## Ge3≡Ge• dangling bond near the GeO2/Ge(001) interface, 1.5 Å into the Ge from interface 2, total charge 0, reaction: Ge• + H2O → Ge-OH + H
LC-ωPBE results
remark: one path at one site in one model; the released atom ends up bonded, not free; an end point may not be fully relaxed; the path dips below its end; not checked against measurements
formation energy of the final state from the neutral dangling bond and gas-phase H2O: 1.03 eV

## Si dangling bond with two Si and one O back bonds near the Si(001)/SiO2 interface, 1.2 Å into the Si from interface 1, total charge 0, reaction: Si• + H2O → Si-OH + H
HISS results
remark: one path at one site in one model; the released atom ends up bonded, not free; an end point may not be fully relaxed; not checked against measurements
formation energy of the final state from the neutral dangling bond and gas-phase H2O: -0.86 eV

## Si3≡Si• dangling bond near the HfSiO4/Si(001) interface, 0.6 Å into the Si from interface 1, the upper (001) face of Si against HfSiO4, total charge 0, reaction: Si• + H2O → Si-OH + H
LC-ωPBE results
remark: one path at one site in one model; the released atom ends up bonded, not free; an end point may not be fully relaxed; the path dips below its end; the products have a lower arrangement; not checked against measurements
formation energy of the final state from the neutral dangling bond and gas-phase H2O: 0.27 eV

## Si dangling bond (two O neighbors and one Si neighbor) near the interface between SiO2 and Si0.75Ge0.25(110) pseudomorphically strained to Si, 1.4 Å into the amorphous SiO2 from interface 1, total charge 0, reaction: Si• + H2O → Si-OH + H
LC-ωPBE results
remark: one path at one site in one model; the released atom ends up bonded, not free; an end point may not be fully relaxed; not checked against measurements
formation energy of the final state from the neutral dangling bond and gas-phase H2O: -0.61 eV